DFT results

r2SCAN+rVV10 predicts that Y(MeCp)3 adsorbed on α-cristobalite SiO2(101) with 4.9 single silanols per nm² (coverage 0.61 per nm², intact) has a deformation energy of the substrate of 0.31 eV, a deformation energy of the adsorbate of 0.19 eV, an interaction energy of the deformed adsorbate and surface of -1.99 eV and a change in nonlocal dispersion energy on adsorption of -0.62 eV. r2SCAN+rVV10 predicts that SiMe3F adsorbed on Si(100)-(2×1), with one Cl on each dimer atom (coverage 0.85 per nm², intact) has a deformation energy of the substrate of 0.00 eV, a deformation energy of the adsorbate of 0.00 eV, an interaction energy of the deformed adsorbate and surface of -0.28 eV and a change in nonlocal dispersion energy on adsorption of -0.20 eV.